Calculated properties

| Crystal | Space group | Case | Theory | Result |
|---|---|---|---|---|
| Hf4Sb2H | #139 | - | r2SCAN | bulk modulus 125 GPa |
| NbLaO3 | #62 | double counting: following, kelvin: 600 | PBEsol+DMFT at 600 K | magnetic ions' share of the states at the poorer edge of the gap by DMFT, taken as 0 if there is no gap or a wide band sets it 0.0 % |
| AgMn2F6 | R3 | - | r2SCAN+U | largest atomic moment 4.26 μB; magnetisation 0.00 T; lead of parallel spins over the best other order -3 meV per magnetic atom |
| Mo2MnO6 | #136 | - | r2SCAN+U | energy of formation -2.03 eV/atom |